First-principles data

According to r²SCAN, a neutral missing tungsten atom in NbWSiC<sub>3</sub> (P3m1) (24-atom host supercell) (remark: doubtful: the average over energy may be far from the value at the Fermi level itself, and can even change the other way) has an average DOS within approximately ±0.4 eV of the Fermi level of 0.395 states/eV per atom. At the OFR2 level, a freestanding sheet of MgNi<sub>3</sub>F<sub>8</sub> (R-3m) (number of layers: 2) shows a net magnetization of 0.50 μB per atom. At the PBEsol+SOC level, the (100) surface of MnAl (manganese aluminum) (Pmma) (8.5 Å thick film) shows a net magnetization of 1.21 μB per atom. At the TASK level, CsRbI<sub>2</sub>Cl<sub>12</sub> (R-3m) shows a photon energy at which the absorption coefficient reaches 10 μm⁻¹ of 3.010 eV, a R(589 nm) of 13.62 %, a refractive index n (λ = 589 nm) of 2.170, an Im(ñ) at 589 nm of 0.000, a refractive index n (λ = 193 nm) of 0.016 and an Im(ñ) at 193 nm of 1.348. At the r²SCAN level, a neutral Ni vacancy in Ni2VPO7 (Cm) (33-atom cell) shows a theoretical gap between the highest occupied and lowest unoccupied levels of 0.482 eV. At the PBEsol level, ordered ZnSe<sub>0.25</sub>Te<sub>0.75</sub> (Cm) (remark: doubtful) shows a mean high-frequency relative permittivity of 8.642 and an orientationally averaged refractive index in the long-wavelength limit of 2.940. At the r²SCAN level, a nitrogen substitutional on oxygen (1-fold site) in RbInMo<sub>2</sub>O<sub>8</sub> (rubidium indium molybdate) (P-3m1) (site fraction 1/24) shows a substitution energy E<sub>sub</sub> of 5.44 eV. According to r2SCAN+SOC, Au<sub>8</sub>CdCu<sub>5</sub>Zn<sub>2</sub> (Cm) (well-separated dopants) (remark: doubtful: it includes the strain energy of another functional's geometry) has an energy of the pair relative to the two isolated defects of -0.281 eV. At the HSE06 level, the (100) surface of Co3Ni (Pmmn) (7.9 Å film) (remark: doubtful: the cells may be in different spin or electronic states, so their differences needn't come from the stated change) shows an average DOS within approximately ±0.2 eV of the Fermi level of 0.220 states/eV per atom, a spin polarization around the Fermi energy of 8.98 % and a maximum spin magnetic moment on a single atom of 2.143 Bohr magnetons. According to rVV10, a freestanding sheet of CaOBr (C2/m) (number of layers: 3) has a theoretical minimum vertical band gap of 2.606 eV. At the rVV10 level, a tellurium substitutional on iodine in CaMn<sub>2</sub>I<sub>6</sub> (P-31m) (site fraction 1/18) shows a net magnetic moment of the simulation cell (spin only) of 29 Bohr magnetons and a maximum spin magnetic moment on a single atom of 4.523 Bohr magnetons. According to LDA, a neutral germanium antisite on the phosphorus site (site 2 of 3) in CuGe<sub>2</sub>P<sub>3</sub> (Cc) (36-site supercell, all Δμ = 0 relative to the elemental phases) (remark: doubtful: it includes the strain energy of another functional's geometry) has a defect formation enthalpy ΔH<sub>f</sub> of 0.46 eV. According to PBEsol+DMFT, an AgSnCrSe<sub>3</sub>(010) slab (Cmcm) (7.2 Å thick film) has a theoretical band gap of 0.24 eV. At the r²SCAN level, an arsenic substitutional on antimony in Cs<sub>2</sub>K<sub>2</sub>ZnSb<sub>2</sub> (R-3m) (site fraction 1/8) shows a substitution energy E<sub>sub</sub> of 0.03 eV. According to HSE06, the neutral oxygen self-interstitial in Li<sub>2</sub>CrO<sub>2</sub>F (P-3m1) (24-atom host supercell) (remark: not the ground state) has a maximum host-atom displacement of 0.822 Å. At the r²SCAN level, Mo substituting for Ga (4-fold site) in α-Ga4GeO8 (C2/m) (8.33% Mo) shows an a-axis lattice constant of 12.10 Å, a unit cell dimension b of 2.985 Å, a c of 9.539 Å, a mean dopant-site bond length (CN = 4) of 1.990 Å and a relative change in volume per atom of 0.380 %.